First-principles data

Formula & System & Functional & Remark & Binding energy Eb of the ruthenium 3d5/2 level with respect to the Fermi energy after calibration to one experimental line [eV] & Ru 3d5/2 BE shift from the substrate signal [eV] \\
\hline
clean Ru(0001) & surface Ru atom (bonded to 9 Ru, and to N of the adsorbate; 0.1 Å above the adsorbate-free surface's top heavy atom) beside intact adsorbed trimethyl(pyrrolidino)silane, adsorbate coverage of 0.99 per nm² & PBEsol ΔSCF on r²SCAN+rVV10 geometries & its lab check passed, but had no case like this & 279.78 & -0.21 \\